First-principles data

Q: What does the study of adsorption in HSE06+D4 (starting from r2SCAN's structures) give for the Al1 Cr1 S4 Zn1(110) surface (#74) (slab: large)?
A: The E<sub>ads</sub> of CO (HSE06+D4) is -0.85 eV.

Task: estimate the r2SCAN+rVV10 result for the Cd3 S1 Se2(33-1) surface (#9).
Answer: γ<sub>surf</sub> 0.51 J m⁻²

Task: estimate the r2SCAN result for ordered Ga<sub>0.5</sub>Al<sub>0.5</sub>F<sub>3</sub> (#225).
Answer: D<sub>calc</sub> 3.51 g/cc, E<sub>hull</sub> (compound itself excluded from the hull) 24 meV atom⁻¹ and cohesive energy of the solid 4.83 eV/atom

Task: estimate the r2SCAN result for the (010) surface of PtGe2O6 (Pbcn).
Answer: γ<sub>surf</sub> 1.57 J m⁻²

Q: What does r2SCAN give for Rh1 Ti1 Zn1 (#164)?
A: The net spin moment is 0.00 μB per atom.

Q: What does r2SCAN, for its lowest face give for Hf5Tl2B8 (P-3m1)?
A: The specific surface energy is 0.14 J m⁻² and the work function Φ is 4.16 eV.

Q: What does r2SCAN give for Zr24RuW7N48 (Cm) (species: N2, start: crystal) (remark: the crystal is unstable)?
A: The average energy required to remove all N<sub>2</sub> is 4.44 eV per molecule.

Q: What does r2SCAN+rVV10 give for CsAgUTeS2 (Cmcm) (remark: the magnetic order is undecided)?
A: The maximum local magnetic moment is 1.96 μ_B, the magnetisation μ<sub>0M</sub> is 0.12 T and the FM stabilisation energy against the most favourable competing order is -1 meV per magnetic atom.